With LAK on r²SCAN geometries, we obtain for an O atom (bonded to 2 In, 1 Ga and 1 Zn; 3.43 Å from the defect) at an O vacancy holding one H (charge -1; as H on metal; the missing O was bonded to 3 In; nearest metals In at 1.6 Å, In at 1.9 Å, In at 2.1 Å, Zn at 3.0 Å and Zn at 3.3 Å) in reduced-density amorphous InGaZnO4 (ρ = 4.75 g cm⁻³) (remark: such values missed their lab check; a learned potential made the glass; it may ionize in a larger cell; metals trap two of the electrons, and in HSE06 such forms are almost never as stable as charge +1) a C_Q(¹⁷O) of -2.34 MHz.